Computed values

According to WC, BaCa2Pb3S6 in C2/m has a directionally averaged hole effective mass (harmonic mean) of 0.329 m_e, an ω_max(Γ) of the simulation cell of 253.7 cm^-1 and a ΔH_mix relative to CaPbS2 (R-3m) and BaPbS2 (R-3m) of 13.88 meV atom⁻¹.